DFT results

r2SCAN meta-GGA gives S substituting for Te (site 1 of 7) in Cd4Hg3Te7 [Cm] (1 in 21) a lattice parameter a of 8.002 Å, a unit-cell parameter b of 4.620 Å, a lattice constant c of 26.51 Å, a ⟨d⟩ from the doped site to its 4 NNs of 2.607 Å and a ΔV_atom/V_atom of -1.487 %.